Simulation summary

- ordered Ta$_{0.5}$Nb$_{0.5}$As$_{1.25}$P$_{0.75}$ (Cm), neutral arsenic antisite on the phosphorus site (next to 3 As, 2 Nb and 1 Ta), 36-atom cell: r²SCAN average outward breathing displacement of the defect's nearest neighbours 0.035 Å, maximum host-atom displacement 0.101 Å
- LaPtNi$_{2}$ (C2/m), neutral vacancy on the lanthanum sublattice (16-fold site), 36-atom cell: r²SCAN average outward breathing displacement of the defect's nearest neighbours -0.058 Å, maximum host-atom displacement 0.558 Å